First-principles data

PBEsol+DMFT predicts that F3 Fe1 In1 (#221) has a long-time d-shell moment in the paramagnet (maximum over sites) of 3.911 μB and a maximum instantaneous local moment of a d shell of 3.922 μB.